r2SCAN+rVV10 predicts that a TbAs(100)/ZnF<sub>2</sub>(100) stack (remark: this method failed a lab check: work of separation) has a work per unit area to separate the interface into two free surfaces of 1.12 J/m².